DFT results

Within learned potential, on a structure that it relaxed and DFT didn't, the (001) surface of IrPd3Al2Bi (P4/nmm) is found to have a ML-potential ΔE$_{ads}$(CO) on the ML-relaxed, not DFT-relaxed, structure of -0.90 eV.
The (301) surface of KNa2SbSe3 (P213) was studied in r2SCAN+rVV10, where its surface energy σ equals 0.39 J m⁻².
the trigonal Zr$_{2}$NaN$_{3}$ (01$\bar{1}$2) surface (P$\bar{3}$m1, No. 164) was studied in r2SCAN, where its surface energy σ equals 1.25 J m⁻².
Ni8SnP24 (Pm-3) was studied in r2SCAN, where its ρ$_{calc}$ equals 4.57 g/cc, its ΔE vs. competing phases equals 62 meV/atom, its cohesion energy equals 3.95 eV atom⁻¹ and its DOS(E$_{F}$) equals 0.58 per eV per atom.